CaCuO2 in P4/mmm, Pt substituting for Ca, 1 in 8 / MS2 / electronic density of states near the Fermi level (within about 0.4 eV): 0.262 states/eV per atom
RhSi3Y2 in P63/mmc, Ca dopant on an Y site (next to 12 Si), 1/8 substitution / GGA-PBEsol / electronic density of states near the Fermi level (within about 0.4 eV): 0.335 states/eV per atom
CoFe2Ge in P4/mmm, neutral vacant Co site, 32-atom supercell / r2SCAN meta-GGA / electronic density of states near the Fermi level (within about 0.4 eV): 0.626 states/eV per atom / spin polarisation of the electronic states near the Fermi level: -38.75 % / net magnetic moment of the simulation cell (spin only): 55.99 μ_B / maximum local spin moment: 2.894 μ_B
SrAgCuSi2 in I-4m2, Zn substituting for Ag, 1 in 5 / GGA-PBEsol / electronic density of states near the Fermi level (within about 0.4 eV): 0.305 states/eV per atom
Pt3Al in P4/mbm, Hf substituting for Al, 1 in 8 / r2SCAN+SOC / electronic density of states near the Fermi level (within about 0.4 eV): 0.535 states/eV per atom
Bi4BrI3Pb8 in R-3m / r2SCAN meta-GGA / electronic density of states near the Fermi level (within about 0.4 eV): 0.059 states/eV per atom / mixing energy relative to Pb2BiI and Pb2BiBr in the R-3m structure: 3.490 meV atom⁻¹
Ba3Ga2Zn4 in C2/m, Cd dopant on a Zn site (next to 2 Ga and 1 Zn), 1/12 substitution / HSE06 hybrid DFT / electronic density of states near the Fermi level (within about 0.4 eV): 0.602 states/eV per atom
O9RhSr3Ti2 in P-3m1, Fe dopant on a Ti site, 1/6 substitution / GGA-PBEsol (remark: doubtful: the cell isn't fully relaxed) / electronic density of states near the Fermi level (within about 0.4 eV): 0.294 states/eV per atom / spin polarisation of the electronic states near the Fermi level: -33.98 % / net magnetic moment of the simulation cell (spin only): 4.992 μ_B / maximum local spin moment: 1.841 μ_B